crystal	functional	remark	E(substitutional C) − E(most stable C state there) [eV]
C diffusion along the Σ9 (111)/(-1-15)[1-10] asymmetric tilt grain boundary in fcc Cu	RPBE	the same calculation in r2SCAN missed its lab check	0.60